Calculated properties

When a Ca_Mg center (next to 2 Ir, 5 La, 4 Mg and 1 Rh) in orthorhombic RhIrLa2Mg4 [Amm2, orthorhombic] (1/12 substitution) is calculated with vdW-DF-C09 (remark: doubtful: it includes the strain energy of another functional's geometry), the substitution energy E_sub is 0.32 eV. We ran rVV10 on Hf substituting for Bi (3-fold site) in Bi2TeO5 [Aem2] (1 in 8) and found that its substitution energy E_sub is -4.80 eV. We ran r2SCAN+D3(BJ) on a Cd_Mg center in rhombohedral magnesium telluride [R-3m, rhombohedral] (1/14 substitution) and found that its substitution energy E_sub is 1.06 eV. When Pb substituting for Al (site 4 of 4) in MnAl5 [P21/m] (1 in 30) is calculated with r2SCAN+SOC (remark: doubtful: it includes the strain energy of another functional's geometry), the substitution energy E_sub is 1.32 eV.